Computed values

| Formula | System | Theory | Surface energy [J/m^2] |
|---|---|---|---|
| FeB-type lanthanum monosilicide(001) surface | thickness t = 12.0 Å | DFT-r2SCAN | 1.14 |